Computed values

revTPSS predicts that Sr₂CuO₂Cl₂ (#139) (under uniaxial strain of +3% in the [110] direction) has a density of states within about 0.2 eV of the Fermi level of 0.131 states/eV per atom.